HfCl₄ on hydroxylated wurtzite-phase ZnO(0001) carrying 5.6 μ-OH groups per nm², coverage 0.92 per nm², intact | r2SCAN+rVV10 (remark: the slab has an unscreened polarization field; a bond of the surface opens) | shortest Cl_ads–Zn_surf bond distance: 2.42 Å | shortest Hf_ads–O_surf bond distance: 1.84 Å | largest Hf-Cl bond length change upon adsorption: 0.248 Å
WCl₅ on clean amorphous InGaZnO₄, coverage 0.86 per nm², intact | r2SCAN+rVV10 (remark: partly dissociated, with a bond stretched by over 18%; one small patch, and a learned potential made the glass; a bond of the surface opens) | shortest Cl_ads–Zn_surf bond distance: 2.31 Å | shortest Cl_ads–Ga_surf bond distance: 2.20 Å | shortest W_ads–O_surf bond distance: 1.79 Å | largest W-Cl bond length change upon adsorption: 0.430 Å